Compound, Space group, Method, Remark, Formation enthalpy [eV per atom]
hexagonal PSb2Sr3, P-62m, HSE, doubtful: it includes the strain energy of another functional's geometry, -1.09
trigonal silver scandium selenide AgScSe2, P3m1, SCAN, doubtful: it includes the strain energy of another functional's geometry, -1.23
monoclinic Br5C7N, Pc, r²SCAN+D3(BJ), -, 0.23
rhombohedral hafnium scandium nitride Hf2ScN, R3m, r²SCAN, -, -0.99
orthorhombic Hg2Se3Sn2Te, Amm2, r²SCAN+rVV10, -, -0.19
rhombohedral Ni-Cu compound Ni3Cu4, R3m, r²SCAN, doubtful, 0.03
trigonal zirconium tantalum germanide Zr3TaGe2, P-3m1, r²SCAN, -, -0.51
cubic Ru-Fe-Co-Ga compound RuFeCoGa, F-43m, GGA-PBEsol, -, -0.15